{"formula": "hexagonal BN", "sg": "P6₃/mmc", "case": "layered hexagonal form, [101̄0] tension, lateral stresses zero", "xc": "r²SCAN+rVV10", "gap between the layers (at 12.5% tensile strain) [Å]": 3.215, "gap between the layers (at 15% tensile strain) [Å]": 3.192, "gap between the layers (at 17.5% tensile strain) [Å]": 3.202, "gap between the layers (at 20% tensile strain) [Å]": 3.190, "gap between the layers (at 22.5% tensile strain) [Å]": 3.166}